{"formula": "VRuGa", "sg": "I4mm", "xc": "GGA-PBEsol", "compression modulus [GPa]": 214}
{"formula": "Ti₂Nb₂VN₅", "sg": "P3m1", "xc": "PET-OMAD-S (machine-learned potential)", "compression modulus [GPa]": 282}
{"formula": "ordered Cd₀.₄Zn₀.₆Se₀.₆Te₀.₄", "sg": "R3m", "xc": "Stillinger-Weber (force field)", "compression modulus [GPa]": 60}
{"formula": "BaPtAl2", "sg": "R3m", "xc": "PET-OMat-S (machine-learned potential)", "compression modulus [GPa]": 55}